DFT results

Within M08-SO, Ag2SrS2 in I41/amd, No. 141 (under uniaxial strain of +2% in the [110] direction) is found to have a calculated bandgap energy of 4.8 eV. orthorhombic indium vanadate was studied in DD-r2SCANH, where its calculated bandgap energy equals 5.9 eV.